DFT results

formula & symmetry & system & functional & remark & formation energy E_f [eV] \\
\hline
CdHfO3 & R3c, No. 161 & neutral Cd-site vacancy (VCd), 70-atom cell, chemical potentials of the pure elements & PBEsol & - & 5.00 \\
AuIn4 & I4/mmm & neutral Au vacancy, 25-atom cell, In-rich & optB88-vdW & doubtful: it includes the strain energy of another functional's geometry & -0.17 \\
Li2TaNbO6 & R3, No. 146 & neutral Li-site vacancy (VLi) (site 1 of 2), 40-atom cell, chemical potentials of the pure elements & PET-OMat-S (machine-learned potential) & - & 4.15 \\
Hg & P6/mmm & neutral Hg vacancy (14-fold site), 27-atom cell, from the pure elements & MACE-MPA-0 (machine-learned potential) & - & 0.06 \\
Li4RhH4 & I4/m & neutral H vacancy, 36-atom cell, from the pure elements & PET-OMat-S (machine-learned potential) & - & 0.84 \\
Y3InP4 & Pm-3m, No. 221 & neutral P-site vacancy (VP) (next to 6 Y), 32-atom cell, chemical potentials of the pure elements & r²SCAN & - & 3.37 \\
AlInO3 & R3c & neutral O vacancy, 40-atom cell, from the pure elements & PBE & doubtful: it includes the strain energy of another functional's geometry & 4.47 \\
MnCo2Ni & Pmm2, No. 25 & neutral antisite Ni on the Co sublattice (NiCo) (next to 6 Co, 4 Mn and 2 Ni), 32-atom cell, chemical potentials of the pure elements & r²SCAN & doubtful: it includes the strain energy of another functional's geometry & -0.30 \\